Calculated properties

Si(111), with one H on each top Si atom, reaction Si-H* + Si2Cl6 → Si-Si(SiCl3)Cl2* + HCl (ligand exchange on a hydrogen-ended surface; SiCl3 = trichlorosilyl), 1.15 nm² cell by RPBE//r2SCAN+rVV10 (remark: not checked against measurements) -> activation energy from the adsorbed state 3.05 eV, transition-state energy relative to the separated reactants 3.22 eV, transition-state energy relative to the adsorbed products 1.91 eV, overall Ea (max. rise from any state to a later state, incl. desorption) 3.22 eV